Simulation summary

G0W0@ωB97X-D3(BJ)//ωB97X-D3(BJ) run on gaseous MoCp(OMe)2, name: (cyclopentadienyl)dimethoxomolybdenum (remark: not checked against measurements) finished: IE of occupied level 13, numbered from the top with degenerate levels merged = 14.1 eV, IE of occupied level 14, numbered from the top with degenerate levels merged = 14.2 eV, IE of occupied level 15, numbered from the top with degenerate levels merged = 14.9 eV, IE of occupied level 16, numbered from the top with degenerate levels merged = 15.1 eV, IE of occupied level 17, numbered from the top with degenerate levels merged = 15.3 eV, IE of occupied level 18, numbered from the top with degenerate levels merged = 17.8 eV
r²SCAN+rVV10 run on amorphous InGaZnO4 with 6.9 OH per nm², band of the bend of OH bonded to Ga (the lower in wavenumber of 2 such; one mode per cell) at the reacting site before the step O-H* + AlMe3 → O-AlMe2* + CH4, 1.2 nm² cell (remark: not checked against measurements; one small patch, and a learned potential made the glass) finished: integrated IR absorption intensity per cell, polarised along the surface normal = 29 km/mol
ωB97M-V//r²SCAN+rVV10 run on fluorinated monoclinic HfO2(-111) surface at a F coverage of 18.3 nm⁻², reaction Hf* + F* + SiCl4(g) → HfCl* + SiFCl3(g) at a top Hf atom (originally bonded to 6 F; already out on the surface, 6.3 Å from its lattice site), in a rebuilt form of the surface, 1.31 nm² cell (remark: not checked against measurements; the surface has many rebuilt forms, and lower ones may exist; the surface is metastable, as it has a lower form) finished: reaction energy of the ligand uptake step = -0.32 eV
r²SCAN run on monoclinic ZrO2 (space group P21/c), N on O's site next to N on O's site, charge +1, at a 3-fold site of O, C1 symmetry finished: bond length r(N–N) in the defect center = 1.350 angstrom, net spin magnetic moment = 1 μB
DD-r²SCAN run on diamond cubic elemental silicon, Au_Si–Sn_Si pair, net spin 2 μB at charge +1 and 1 μB at charge 0 (remark: the spin is unsure) finished: mass-weighted atomic displacement between the relaxed +1 and 0 charge states = 2.24 amu^½ Å, largest atomic displacement between the +1 and 0 charge states = 0.11 angstrom
HSE06 on r²SCAN geometries run on Si3Ge (P-4m2) with Tl on 6.25% of the Ge sites (7.5×10²⁰ cm⁻³), ordered alloy, periodic array of neutral dopants, at the undoped r2SCAN lattice, no spin-orbit coupling (remark: this method missed its lab check) finished: optical effective mass of the undoped host at the same hole concentration in the rigid-band approximation = 0.348 m₀, ħω_p (unscreened, undoped host in the RBA, equal hole density) = 1.73 eV
HISS run on added N atom at a regular Ge-Ge bond near the GeO2/Ge(001) interface, 1.1 Å into the Ge from interface 1 (remark: one site in one model; not checked against measurements) finished: energy required to remove the N atom to a free neutral atom at fixed defect charge 0 = 3.09 eV
HSE06 run on cubic diindium trioxide, As_O center, charge +2, spin 1/2, about C1 symmetry, nucleus: In with 4 O at 2.06 to 2.17 Å and 1 As at 2.43 Å, 2.43 Å from the atom with the most spin (remark: this charge is never the stable one; the isotropic part lacks core polarization) finished: Fermi contact hyperfine parameter a of ¹¹⁵In = -110 MHz, axial hyperfine parameter b for indium-115 (with A∥ = a + 2b) = 3.85 MHz
r²SCAN+rVV10 run on clean (10-10) surface of wurtzite ZnO, N atom (in C4H13N2Si; bonded to 2 C and Si) of the adsorbed product of the step SiH(NMe2)3 → SiH(NMe2)2* + NMe2*, coverage 0.75 per nm² (remark: the product may have lower forms) finished: shortest N–C bond = 1.45 angstrom, maximum N–C bond length = 1.46 angstrom, r(N-Si) = 1.70 angstrom, vertical position with respect to the top non-H surface atom prior to adsorption = 2.6 angstrom
G0W0@ωB97X-D3(BJ)//ωB97X-D3(BJ) run on gaseous GeMe3(SMe), name: (methanethiolato)trimethylgermane finished: IE of occupied level 1, numbered from the top with degenerate levels merged = 8.7 eV, IE of occupied level 2, numbered from the top with degenerate levels merged = 10.1 eV, IE of occupied level 3, numbered from the top with degenerate levels merged = 10.8 eV, IE of occupied level 4, numbered from the top with degenerate levels merged = 12.4 eV, IE of occupied level 5, numbered from the top with degenerate levels merged = 13.9 eV, IE of occupied level 6, numbered from the top with degenerate levels merged = 14.4 eV
RPBE + harmonic transition-state theory on rescaled r²SCAN geometries and vibrations run on VSi2 (space group P6222), B migration by the interstitial mechanism, in the fastest direction, along [001], under 1 bar each of B2H6 and H2, as if the solution stayed dilute and no compound formed (remark: not checked against measurements; reaching this path from the most stable site may cost more; beyond the dilute limit, so only a formal value) finished: log₁₀[Φ/(atoms m⁻¹ s⁻¹)] at 800 °C = 11.7
HSE06 ΔSCF on r²SCAN geometries run on monoclinic hafnium(IV) oxide (space group No. 14), C_O–Li_i pair, charge -1, on the O site with 4 Hf at 2.14 to 2.25 Å, atom: C with 1 Li at 2.13 Å, 4 Hf at 2.13 to 2.18 Å and 3 O at 2.67 to 2.73 Å, part of the defect (remark: such values missed their lab check) finished: C 1s XPS chemical shift vs. interstitial C (q = +4) = -12.11 eV
r²SCAN run on Be-Si co-doped h-BN-like AlN (4.17% Be, 4.17% Si of cation sites), constrained to be planar, stress-free, one quasi-random Al44Be2Si2N48 cell (remark: not checked against measurements) finished: total energy difference with respect to the wurtzite phase = 249.6 meV per formula unit
HSE06 on r²SCAN geometries run on P63mc 4H-SiC with 2.78% Mg occupancy of the Si sublattice (1.3×10²¹ cm⁻³), periodic array of neutral dopants, site beside 4 C (quasi-cubic), at the undoped r2SCAN lattice, site symmetry 3m, no spin-orbit coupling (remark: not checked against measurements; another form is close in energy, and other methods may prefer it) finished: ΔE_CBM (doped minus undoped, host cores aligned) = 0.056 eV, fraction of spectral weight preserved at the conduction band edge = 98 %, percentage contribution of magnesium to the conduction band minimum (CBM) = 0.6 %, CB edge exchange splitting (minority spin minus majority spin) = 0.006 eV
RPBE ΔSCF on r²SCAN+rVV10 geometries run on TaN(100) (cubic, clean, distorted), surface Ta atom (bonded to 5 N, and to S of the adsorbate; 0.1 Å below the adsorbate-free surface's top heavy atom) beside reacted SF4 (split into S (on Ta) and 4 × F (on Ta)), coverage 0.65 per nm² (remark: its lab check passed, but had no case like this; the thin slab distorts; the surface is metastable, as it has a lower form; the slab is probably too thin, so it may be 0.4 eV off; its calibration, in a metal, may not carry over; other products may be lower) finished: Ta 4f7/2 core-level binding energy relative to E_F (calibrated against one experimental peak) = 24.25 eV
r²SCAN with HSE06 band edges run on ordered Ga0.75Al0.25P (space group No. 215), Cd_Al center, an ordered alloy, with the pure elements as reservoirs (remark: not checked against measurements) finished: midgap formation energy = 1.57 eV, stable charge state q at midgap E_F = -1 e
optB88-vdW//rev-vdW-DF2 run on reaction Ni(CH2CHCH2)(Cp)* → Ni(CH2CHCH)(Cp)* + H* on Ni/Si-terminated NiSi(111) precovered with 1.7 CH2CHCH2 per nm², 1.16 nm² cell (remark: the same calculation in rev-vdW-DF2 missed its lab check on clean surfaces' barriers; the clean surface was searched harder than the layer; it binds differently on the clean surface) finished: ΔE_TS relative to the clean surface (gas-phase reference for both) = -0.15 eV
rev-vdW-DF2 run on gaseous Ga2(C4H11OSi)2(CH2SiMe3)4 in the saturated vapor over solid Ga2(C4H11OSi)2(CH2SiMe3)4 (C4H11OSi has SMILES C[Si](C)(C)C[O-], CH2SiMe3 has SMILES C[Si](C)(C)[CH2-]), molecular crystal, space group P-1, 2 formula units per primitive cell (remark: this method missed its lab check on differences between like compounds; melting and decomposition are ignored; this method overstates metal-organics' vapor pressures, on average over tenfold; this functional's sublimation energies depend on the pseudopotentials) finished: vapour-phase mole fraction at the temperature where the vapour pressure reaches 1 Torr = 0.96
r²SCAN-D4//ωB97X-D3(BJ) run on gas-phase dissociation P(NH2)(OtBu)2 → P(OtBu)2 + NH2 (remark: not checked against measurements) finished: dissociation energy at 0 K = 3.34 eV
HSE06 on r²SCAN geometries run on amorphous 1:4:1 indium-gallium-zinc oxide, Ga atom (bonded to 4 O; 2.89 Å from the defect) at an O vacancy holding two H (charge 0; as two H on metals; the missing O was bonded to 1 In, 1 Ga and 1 Zn; nearest metals Ga at 1.7 Å, Zn at 2.1 Å, In at 2.3 Å, Ga at 3.3 Å and Ga at 3.7 Å) (remark: such values missed their lab check; a learned potential made the glass) finished: gallium-71 quadrupolar coupling C_Q = 17.8 MHz
r²SCAN+rVV10 on r²SCAN geometries run on (100) surface of aluminum, initially bare, with 6.3 chlorine atoms added per square nanometer, recoil ejection of AlCl2 from the surface, kick along the outward normal to the group AlCl2 as a whole, which has 2 Al-Cl bonds to the surface and whose Al lies 1.81 Å below the highest atom, 1.27 nm² cell at 0 K (remark: the same calculation in r2SCAN missed its lab check on differences between elements' cohesive energies) finished: neutral AlCl2 removal energy at frozen geometry = 3.39 eV
RPBE//rev-vdW-DF2 run on decomposition of surface-bound SiH4 to surface-bound SiH3 and H on Si-terminated CoSi2(111) bearing a Cp precoverage of 2.7 per nm², 1.49 nm² cell (remark: the barrier may be too high, as the path starts above the reactants' lowest state; the layer rearranges into a higher form than its reference, and a lower one may exist; the search may have missed a lower arrangement of the layer; the saddle is mainly another motion than the bond's breaking; the reactant is unbound in this method, so this means little) finished: forward barrier E_a,fwd, referenced to the adsorbed reactant = 0.64 eV
HSE06 on r²SCAN geometries run on In-Zn-O in the amorphous phase (In:Zn at. ratio 1:5), O atom (bonded to 1 In and 3 Zn; 3.91 Å from the defect) at interstitial H (charge +1; as a hydroxyl; nearest metals Zn at 2.3 Å, Zn at 2.4 Å, Zn at 2.6 Å, Zn at 2.7 Å and Zn at 2.8 Å) (remark: such values missed their lab check; a learned potential made the glass; includes a lasting rearrangement of the glass) finished: oxygen-17 quadrupolar coupling C_Q = -3.17 MHz
DD-r²SCAN run on MgO (space group Fm-3m), C on O's site, net spin 1 μB at charge -1 and 0 μB at charge -2 (remark: from an extrapolated curve; such barriers missed their lab check, and real ones can be far lower) finished: Marcus barrier height for electron trapping at the defect with charge -1 = 0.32 eV